Calculated properties

| crystal | method | remark | result |
|---|---|---|---|
| GaAs0.375Sb0.625/AlAs, pseudomorphic on AlAs0.875Sb0.125(001) | HSE06+SOC | - | electron barrier from the first layer into the second -0.106 eV; hole barrier from the first layer into the second 1.28 eV; calculated first layer's gap 0.727 eV; calculated second layer's gap 1.90 eV |
| CdSe/Zn0.3125Cd0.25Mg0.4375Se, pseudomorphic on InP(001) | HSE06+SOC | - | electron barrier from the first layer into the second 0.738 eV; hole barrier from the first layer into the second 0.437 eV; calculated first layer's gap 1.30 eV; calculated second layer's gap 2.48 eV |
| ZnSe/Cd0.1875Mg0.8125S, pseudomorphic on Cd0.1875Mg0.8125S(001) | HSE06+SOC | - | electron barrier from the first layer into the second 0.237 eV; hole barrier from the first layer into the second 1.39 eV; calculated first layer's gap 2.27 eV; calculated second layer's gap 3.90 eV |
| β-Al0.25Ga1.75O3/β-Al1.5Ga0.5O3, pseudomorphic on β-Al1.5Ga0.5O3(010) | a dielectric-dependent hybrid+SOC | - | electron barrier from the first layer into the second 1.34 eV; calculated first layer's gap 5.53 eV; calculated second layer's gap 7.06 eV |
| ZnS0.5Te0.5/In0.25Al0.75P, pseudomorphic on GaAs0.71P0.29(110) | HSE06+SOC | this method failed a lab check: barrier for electrons | electron barrier from the first layer into the second -0.390 eV |
| Ge/Si0.75Ge0.25, pseudomorphic on Si0.625Ge0.375(001) | HSE06+SOC | - | electron barrier from the first layer into the second -0.429 eV; hole barrier from the first layer into the second 0.727 eV; calculated first layer's gap 0.649 eV; calculated second layer's gap 0.946 eV |
| In0.875Ga0.125As0.4375P0.5625/In0.9375Ga0.0625P, pseudomorphic on InP(001) | HSE06+SOC | - | electron barrier from the first layer into the second 0.194 eV; hole barrier from the first layer into the second 0.232 eV; calculated first layer's gap 0.939 eV; calculated second layer's gap 1.36 eV |
| Si0.6875Ge0.3125/Si0.3125Ge0.6875, pseudomorphic on Si(110) | HSE06+SOC | - | electron barrier from the first layer into the second 0.0468 eV; hole barrier from the first layer into the second -0.402 eV; calculated first layer's gap 0.848 eV; calculated second layer's gap 0.492 eV |
| In0.3125Ga0.6875As/In0.25Al0.1875Ga0.5625As, pseudomorphic on In0.25Al0.75As(001) | HSE06+SOC | - | electron barrier from the first layer into the second 0.264 eV; hole barrier from the first layer into the second 0.108 eV; calculated first layer's gap 0.801 eV; calculated second layer's gap 1.17 eV |
| Zn0.9375Mg0.0625Se/Zn0.3125Cd0.4375Mg0.25S, pseudomorphic on GaAs(001) | HSE06+SOC | - | electron barrier from the first layer into the second -0.268 eV; hole barrier from the first layer into the second 0.809 eV; calculated first layer's gap 2.37 eV; calculated second layer's gap 2.91 eV |
| In0.625Ga0.375As/InAs, pseudomorphic on GaSb(110) | HSE06+SOC | - | electron barrier from the first layer into the second 0.0890 eV; hole barrier from the first layer into the second 0.105 eV; calculated first layer's gap 0.0594 eV; calculated second layer's gap 0.253 eV |
| In0.125Ga0.875As/Al0.375Ga0.625As on In0.125Ga0.875As(001) | HSE06+SOC | - | electron barrier from the first layer into the second 0.437 eV; hole barrier from the first layer into the second 0.201 eV; calculated first layer's gap 1.05 eV; calculated second layer's gap 1.69 eV |